## bixbyite cerium(III) oxide
HSE results
largest absolute integrated magnetization in any Ce atomic sphere: 0.94 μ_B

## La4AgGa2 [R-3m]
r²SCAN results
color coordinate L*: 78
colour parameter a*: 2
yellowness (b*): -5
chroma in the CIE L*a*b* colour space: 5

## tetragonal BiCrTiO₆ [P4₂nm, No. 102]
HSE results
calculated band gap: 2.0 eV

## tetragonal FeIr₄CuGa₂ [P4/mmm, No. 123]
r²SCAN results
elastic stiffness constant C11: 413 GPa
elastic stiffness constant C12: 144 GPa
elastic stiffness constant C13: 210 GPa
elastic stiffness constant C33: 341 GPa
elastic stiffness constant C44: 132 GPa
elastic stiffness constant C66: 65.1 GPa

## GaAlS2 [C2/c]
r2SCAN+rVV10 results
energy separation between the two highest valence bands: 0.33 eV

## cubic NiPtCuGa [F4̄3m, No. 216]
r²SCAN results
average volume per atom: 13 Å³ per atom

## Pd6ZnAs [P4/mmm]
r²SCAN results
bulk elastic modulus: 171 GPa

## trigonal Ba₃Fe₂TiO₉ [P3̄m1, No. 164]
r²SCAN results
magnetic ordering (Curie) temperature: 346 K
TMF: 659 K
ΘCW: 659 K
magnon bandwidth: 187 meV